Task: estimate the r2SCAN+rVV10 result for AgTmTe₂ (space group P4̄2₁m, #113).
Answer: formation energy from the elements -1.0 eV/atom

Task: estimate the DFT (r2SCAN) result for ordered Ni₃Sn₀.₅Si₀.₅ (112) (space group P4/mmm, #123).
Answer: surface energy γ 1.8 J m⁻²